Simulation summary

* the fcc Al(111) / 7 atomic planes of Ta-terminated rock-salt TaN(111) / fcc Al(111) junction, listed from the bottom up, matched at 16:13:16 surface cells, strained by up to 0.5%, each crystal's close-packed rows turned from the last one's by 14° then 14°, the two leads aligned: DFT-r2SCAN (remark: an idealized interface; a lower structure may exist) interfacial interlayer distance at the upper TaN/Al interface 2.31 angstrom, smallest nitrogen-aluminum distance between the TaN and the upper Al 3.53 angstrom, smallest tantalum-aluminum distance between the TaN and the upper Al 2.64 angstrom
* NiSi$_2$ [Fm$\bar{3}$m, #225], slip by 1/2[1$\bar{1}$0] on the (111) plane, cut at d = 1.55 Å, normal strain ε$_⊥$ = −3% (tension positive), with the work term of the constant normal stress included: RPBE on r²SCAN geometries (remark: not checked against measurements) unstable stacking fault energy γ$_{usf}$ with in-plane relaxation also allowed 1038 mJ/m²
* ZnInGaO$_4$ [R3m, #160], interstitial chromium (Cr$_\text{i}$): DD-RSH-CAM (remark: the guest may have taken a host atom's site; this charge state isn't settled) Cr–O nearest-neighbour bond length for charge +6 1.60 angstrom, Cr–O nearest-neighbour bond length for charge +4 1.75 angstrom
* α-quartz SiO$_2$, boron atom occupying a silicon lattice site neighboring interstitial copper (B$_\text{Si}$–Cu$_\text{i}$), charge +1, spin 1/2, about C1 symmetry, nucleus: O with 2 Si at 1.68 to 1.69 Å and 1 Cu at 1.93 Å, 1.93 Å from the atom with the most spin: r²SCAN on HSE06 geometries (remark: in a test radical the isotropic part was over 25% off the all-electron value) a$_{iso}$(¹⁷O) -16.5 MHz, ¹⁷O dipolar hyperfine coupling T (A∥ = a$_{iso}$ + 2T) -7.37 MHz
* step in which adsorbed TiNBr$_2$ and adsorbed H react to give adsorbed TiNBr and adsorbed HBr on N/Ti-terminated TiN(100): RPBE//rev-vdW-DF2 (remark: freeing the products takes more than this barrier; only an estimate, as no saddle converged; a reactant or product has no intact minimum) activation energy E$_a$ (reference: reactants adsorbed separately) 2.21 eV
* a-InGaO (In:Ga = 1:1), O atom (bonded to 1 In and 2 Ga; to 2 In and 2 Ga without the defect; 3.32 Å from the defect) at interstitial H (charge -1; as H on metal; nearest metals Ga at 1.7 Å, In at 2.0 Å, Ga at 3.3 Å, In at 3.3 Å and In at 3.4 Å): LAK on r²SCAN geometries (remark: such values missed their lab check; a learned potential made the glass; usually not the lowest form at this charge) ¹⁷O quadrupolar coupling constant C_Q -2.84 MHz
* P substituting for Ti at the coincidence interface of C54 TiSi2(001) with Si-terminated 3C-SiC(111), one solute in every 0.59 nm², 3:7 surface cells coincident, 10.7° twist, SiC lattice strained by 1.6% and 1%, axes ordered from a (shortest) to c (longest): DFT-r2SCAN (remark: not checked against measurements; an idealized interface, with no sites tried inside the SiC; the two sides sheared, so it depends on the coverage) ΔE$_{FS}$ of a substitutional solute, bulk TiSi$_2$ site to TiSi$_2$ fracture surface (negative if bound) -3.82 eV
* Mo(110) slab with a N(CH$_3$)$_2$ adsorbate layer, 1.12 nm² surface supercell: r²SCAN+rVV10//rev-vdW-DF2 (remark: a forced packing, past saturation) mean formation energy per adsorbate at 6.2 per nm², referenced to CH$_4$(g), NH$_3$(g) and H$_2$(g) 1.51 eV